gaseous Cr(dmp)3, dmp: 3-dimethylaminopropyl by PBE0-D3(BJ) → dipole moment 5.75 D, HOMO energy -5.29 eV, computed HOMO-LUMO gap 4.89 eV, zero-point energy 1326.5 kJ/mol, standard entropy at 298 K 656 J/(mol K), harmonic wavenumber of the strongest infrared band 2993 cm-1